distrontium rhodate (Sr<sub>2</sub>RhO<sub>4</sub>) in I4<sub>1</sub>/acd
functional: r²SCAN
ρ: 5.93 g/cm3
energy relative to competing phases: -17 meV per atom
cohesive energy: 5.13 eV per atom
Fermi-level density of states: 0.37 per eV per atom